Calculated properties

r2SCAN + SOC run on C16H14Cl2N2O2 in P-1, #2 finished: valence spin splitting = 0.00 meV, valence spin splitting coefficient α = 0.00 eV Å, conduction spin splitting = 0.00 meV, conduction spin splitting coefficient α = 0.00 eV Å
r2SCAN + SOC run on Y2O2S in P63/mmc finished: valence spin splitting = 0.00 meV, valence spin splitting coefficient α = 0.00 eV Å, conduction spin splitting = 0.00 meV, conduction spin splitting coefficient α = 0.00 eV Å